Simulation summary

Compound, System, Theory, Remark, Result
the gas-phase dissociation SiH3SiH → SiH + SiH3, -, ωB97M-V//ωB97X-D3(BJ), not checked against measurements, bond dissociation energy at 0 K 2.68 eV
Si segregant at the coincidence interface between Ir(111) and β-Si₃N₄(0001), "1.60 nm² of interface per solute atom, surface cell ratio 25:3, relative rotation 30°, residual Si₃N₄ strain 3.2% / 3.2%", GGA-PBEsol, "not checked against measurements; an idealized interface, with no sites tried inside the Si3N4", "segregation energy at the most stable site, relative to a substitutional site in bulk Ir (negative = favorable segregation) -0.96 eV"